First-principles data

Within HISS, an In dangling bond (backed by two As and one O) near the interface of HfO2 on In-terminated InAs(001) (0.3 Å into the InAs from interface 1, the upper cation-terminated (001) face of InAs against HfO2, total charge 0, reaction: In• + H2 → In-H + H) (remark: one path at one site in one model; the released atom ends up bonded, not free; not checked against measurements) is found to have an IS energy referenced to the separated reactants, neutral dangling bond and gas-phase H2 of 0.18 eV, a relative energy of the transition state (zero: separated neutral dangling bond and H2 gas molecule) of 1.66 eV, an energy of the final state with respect to the neutral dangling bond plus free H2 of 1.30 eV and an energy of the separated products relative to the separated reactants of 1.83 eV.

an Ga3≡N• dangling bond near the Al2SiO5/GaN(0001) interface (1.1 Å into the GaN from interface 2, the N face, (000-1), of GaN against Al2SiO5, total charge 0, reaction: N• + H2 → N-H + H) was studied in RPBE (remark: one path at one site in one model; the start was held apart, and is no minimum; the released atom ends up bonded, not free; not checked against measurements), where its IS energy referenced to the separated reactants, neutral dangling bond and gas-phase H2 equals 1.17 eV.

Within r2SCAN+rVV10, a Si dangling bond with threefold C back-bonding near the nitrided SiO2/4H-SiC interfaces on the polar c-plane faces (0.7 Å into the 4H-SiC from interface 1, the Si face, (0001), of 4H-SiC against nitrided SiO2, total charge 0, reaction: Si• + H2 → Si-H + H) (remark: one path at one site in one model; the same calculation in HSE06 missed its lab check) is found to have an IS energy referenced to the separated reactants, neutral dangling bond and gas-phase H2 of 0.05 eV and an energy of the separated products relative to the separated reactants of 0.75 eV.

Within DFT-HSE06, an interfacial Ge dangling bond (Si₂Ge back-bonds) at SiO2 on unstrained Si0.75Ge0.25(001) (1.4 Å into the Si0.75Ge0.25 from interface 1, total charge 0, reaction: Ge• + H2 → Ge-H + H) (remark: one path at one site in one model; the released atom ends up bonded, not free; an end point may not be fully relaxed; the reactants have a lower arrangement; this method missed its lab check) is found to have an IS energy referenced to the separated reactants, neutral dangling bond and gas-phase H2 of 0.32 eV.